Q: What does r2SCAN+rVV10 give for Co(BC4N4)2·2H2O in C2?
A: The atomic volume is 13.3 Å³/atom.

Q: What does r2SCAN + spin-orbit coupling give for rhombohedral CsTl(BH₄)₂ in R3̄m, No. 166?
A: The r²SCAN energy gap with spin-orbit interaction is 4.57 eV.